First-principles data

| formula | symmetry | system | functional | remark | result |
|---|---|---|---|---|---|
| clean m-HfO2(001) | - | O atom (bonded to C and Si; one of 2 alike) of intact adsorbed Si(OEt)4, θ = 0.95 nm⁻² | r2SCAN ΔSCF on r2SCAN+rVV10 geometries | its lab check passed, but had no case like this; the surface is metastable, as it has a lower form; partly dissociated, with a bond stretched by over 18%; at best metastable, as a reacted form is lower | BE(O 1s) relative to E_vac of the surface prior to adsorption (single-line experimental calibration) 537.66 eV; oxygen 1s core-electron binding energy shift (ΔCEBE) from the same level in the substrate 1.62 eV; initial-state contribution to the substrate-referenced oxygen 1s binding-energy shift 0.30 eV; final-state relaxation term in BE(O 1s) − BE(substrate O 1s) 1.32 eV |
| reaction chd* → cyclo[CH2CHCHCHCHCH]* + H* on Rh(111) precovered with 1.9 (MeCp) per nm² | - | 1.57 nm² cell, chd: 1,3-cyclohexadiene | optB88-vdW//rev-vdW-DF2 | the same calculation in rev-vdW-DF2 missed its lab check on clean surfaces' barriers; any barrier to entering the layer is left out; the saddle is mainly another motion than the bond's breaking | transition-state energy relative to the gas-phase reactant -1.70 eV |
| beta-gallium oxide | C2/m | (Hf(Ga) + O(i)) complex, charge 0, spin 1/2, on the Ga site with 6 O at a mean 2.00 Å, about C1 symmetry, nucleus: O with 3 Ga at 1.84 to 1.94 Å, 2.2 Å from the atom with the most spin | HSE | this charge is never the stable one | ¹⁷O isotropic hyperfine coupling constant -45.5 MHz; anisotropic part b of the ¹⁷O hyperfine interaction (A∥ = a_iso + 2b) -22.5 MHz; ¹⁷O NQCC 4.65 MHz; EFG asymmetry parameter η 0.40; net unpaired spin inside the atomic Voronoi polyhedron 0.124 electrons; l = 0 projected spin population in the atom's PAW sphere 0.006 electrons |
| silanol-bearing (4.9 single SiOH per nm²) α-cristobalite SiO2(101) given 4.9 HCl per nm² | - | one impact of a neutral 25 eV Ar atom, 0° incidence, aim 0.1 Å from the highest Si atom, line of flight 1.42 Å from Cl at +2.3 Å and 0.07 Å from H at +0.8 Å relative to the top, T_slab = 0 K | r2SCAN molecular dynamics | the total energy wasn't well conserved; one trajectory, not a mean | final kinetic energy of the remaining atoms after 506 fs 2.76 eV; net potential energy gained by the end of the 506 fs simulation 3.73 eV; energy lost to the surrounding solid (modeled as damping) by the end of the simulation at 506 fs 13.74 eV |
| magnesium oxide | - | (Sc(Mg) + H(i)) complex, charge +1, spin 1/2, about C3v symmetry, nucleus: O with 1 H at 1.74 Å and 6 Mg at 2.09 to 2.19 Å, 1.74 Å from the atom with the most spin | r2SCAN on HSE06 geometries | this charge is never the stable one | ¹⁷O NQCC -1.90 MHz; net unpaired spin inside the atomic Voronoi polyhedron 0.167 electrons |
| hydrogenated amorphous silicon carbide (a-SiC:H, 42 at.% H, Si40C44H60 cell) | - | reaction Si-H + H2S → Si-SH + H2 of one molecule with one Si-H bond, on average for 3 bonds taken as representative | PBE0-D3(BJ) on r2SCAN+rVV10 geometries | the same calculation in r2SCAN+rVV10 missed its lab check on reaction energies; the glass is a bond-switching model | E_products − E_reactants (free molecule and empty glass as reactants, byproduct removed to the gas phase) 0.23 eV |
| reaction of the HF2⁻ anion with SiH2(GeH3)–GeH3 (model compound for SiGe) that cleaves the Si–Ge linkage in water | - | no added explicit waters, c(etchant) = 1 mol dm⁻³, via an associative pathway | LC-ωPBE-D3(BJ)/SMD//B3LYP-D4 | this method missed its lab check; with so few waters the separated reactants lie too high, so the etchant seems too reactive | G_rel of the product complex (25 °C, reference: infinitely separated reactants) -48.9 kJ mol⁻¹ |
| reaction Ru(cyclo[CH2CHCHCHCHCH])(PhEt)* → Ru(PhEt)* + cyclo[CH2CHCHCHCHCH]* on Ru(0001) | - | PhEt: ethylbenzene | rev-vdW-DF2 | this method missed its lab check; an adsorbate's ring lies on the surface, and has nearly left its metal; only an estimate, as no saddle converged | transition-state energy relative to the adsorbed reactant 0.38 eV |